Computed values

When Rb<sub>3</sub>C<sub>6</sub>F<sub>2</sub> in #164 is calculated with r²SCAN, the density is 3.29 g/cm³, the energy above competing phases is 22 meV/atom, the cohesive energy is 5.57 eV/atom and the states at Fermi level is 0.20 per eV per atom.

We ran r²SCAN on Cd<sub>3</sub>HgCs<sub>2</sub>Te<sub>5</sub> in #2 and found that its density is 5.35 g/cm³, its energy above competing phases is 15 meV/atom and its cohesive energy is 2.24 eV/atom.

When zinc-blende ZnS in F-43m is calculated with r2SCAN+rVV10, the density is 4.18 g/cm³, the energy above competing phases is -571 meV/atom and the cohesive energy is 3.34 eV/atom. Experiment gives ZnS (F-43m) a density of 4.1 g/cm³ (β (cubic), theoretical density) and a cohesive energy of 609 kJ/mol, or 3.16 eV per atom (zinc blende).

We ran r2SCAN+rVV10 on MgHgTe2 in R3m and found that its density is 5.86 g/cm³, its energy above competing phases is 11 meV/atom and its cohesive energy is 2.48 eV/atom.